With r2SCAN, we obtain for Ti2NbWC3 (#8) (-1.2% biaxial strain in the (001) plane) an a of 9.998 Å, a b of 3.048 Å, a c lattice constant of 5.356 Å, a ρ of 8.451 g/cm³, a mean nearest-neighbour distance of 2.109 Å and a shortest center-to-vertex distance in the C coordination polyhedron of 2.091 Å.